Compound, Symmetry, System, lab value, Functional, Calculated direct band gap [eV]
C2Si(11-20) surface, P3m1, film thickness 5.9 Å, -, HSE03, 0.953
Cd2PCl, -, "(11-20) film, about 9 Å thick (on the ordered crystal's own axes)", -, HSE06@PBE, 1.670
MoTe4Br, P-1, "freestanding sheet, number of layers: 2", -, HSE06@PBE, 1.402
CuPt-ordered InGaSb2, R3m, -, "Ga0.5In0.5Sb (alloy, F-43m): band gap 0.34 eV", PBE0+D4, 0.765
Ta2Se5, Pmmn, -, -, HSE06@PBE, 1.683
KO3Cl, -, "(010)-oriented slab, with a thickness of about 11 Å", -, HSE, 6.924
GaAlAs2, P3m1, "(11-20) surface, 10.0 Å film", -, PBE+D4, 1.499
B1 PbS(001) surface, -, film thickness 15.1 Å, "bulk PbS (rocksalt, Fm-3m): smallest direct gap 0.41 eV (300 K, direct)", r2SCAN+rVV10, 1.004